DFT results

compound, symmetry, theory, remark, enthalpy of formation [eV atom⁻¹]
π-phase Al₉FeMg₃Si₅, -, GGA-PBE, -, -0.12
Fe2CoAu, P4/mmm, SevenNet-l3i5 (machine-learned potential), doubtful: it relaxed to a cell whose proportions differ from the given one's by over 8%, 0.05
ordered Ge₀.₅Sn₂.₅N₄, "I-4, tetragonal", r²SCAN, -, 0.19
TiVN₂, "P-3m1, trigonal", DFT-LDA, doubtful: it includes the strain energy of another functional's geometry, -1.67
GeBi₂As₂I₂, "R-3m, rhombohedral", r²SCAN+rVV10, -, -0.25
InTiO₃, "R3c, rhombohedral", revPBE, doubtful: it includes the strain energy of another functional's geometry, -1.91
GeBi₂Sb₂Te₇, "P3m1, trigonal", rVV10, doubtful: it includes the strain energy of another functional's geometry, -0.15
Eu2ZnSiP, Cmc21, PBE+U, -, -0.60
NiCo₂Fe₃, "P4/mmm, tetragonal", GGA-PBE, -, -0.01
PbIr₃, "Pm-3m, cubic", rev-vdW-DF2, -, 0.68
MnSr₂BaO₅, "I4/mcm, tetragonal", PBE+U, -, -2.71
Ga₂Sc₂YN₅, "Imm2, orthorhombic", GGA-PBEsol, doubtful: it includes the strain energy of another functional's geometry, -1.16